Simulation summary

* monoclinic Sr2MnWO6 in P2_1/c, T/K = 600: r2SCAN+U phonon frequency below which 50% of the heat is carried 56 cm^-1, phonon frequency below which 90% of the heat is carried 336 cm^-1
* BiSiF<sub>7</sub> in P2<sub>1</sub>, No. 4, at 300 K: r2SCAN meta-GGA phonon frequency below which 50% of the heat is carried 49 cm^-1, phonon frequency below which 90% of the heat is carried 503 cm^-1
* AuSiP in R3m, No. 160, at 300 K: r2SCAN meta-GGA phonon frequency below which 50% of the heat is carried 95 cm^-1, phonon frequency below which 90% of the heat is carried 210 cm^-1
* Sr3CdIrO6 in R-3c, at 300 K: r2SCAN meta-GGA phonon frequency below which 50% of the heat is carried 58 cm^-1, phonon frequency below which 90% of the heat is carried 165 cm^-1
* mitrofanovite Pt<sub>3</sub>Te<sub>4</sub> in R-3m, No. 166, at 600 K: r2SCAN+rVV10 phonon frequency below which 50% of the heat is carried 49 cm^-1, phonon frequency below which 90% of the heat is carried 87 cm^-1
* black P, at 300 K: r2SCAN+rVV10 phonon frequency below which 50% of the heat is carried 97 cm^-1, phonon frequency below which 90% of the heat is carried 210 cm^-1
* BaZnGeSe<sub>4</sub> in Ama2, No. 40, at 300 K: r2SCAN+rVV10 phonon frequency below which 50% of the heat is carried 30 cm^-1, phonon frequency below which 90% of the heat is carried 85 cm^-1
* PdCrF<sub>6</sub> in P-1, No. 2, at 300 K: r2SCAN+U phonon frequency below which 50% of the heat is carried 73 cm^-1, phonon frequency below which 90% of the heat is carried 171 cm^-1